Computed values

Ga2MoSbO8 (space group Cmmm) / PBEsol (remark: not the ground state) / net magnetic moment μ 0.1 μB/atom